crystal	case	functional	ΔS of reaction at 1 bar and 298 K [J/(mol K)]	ΔZPE of reaction [kJ/mol]
gas-phase formation of SiH(CH3)2(SCH3) and CH4 from SiH(CH3)3 and CH3SH by protonolysis	-	ωB97X-D3(BJ)	-10.8	3.8
the gas-phase reaction WCl5 + Si(NH2)(OSiH3)3 → W(NHSi(OSiH3)3)Cl4 + HCl	second reactant: a molecular model of an amino group on oxide; surface modeled: silicon oxynitride	ωB97X-D3(BJ)	-58.3	-7.0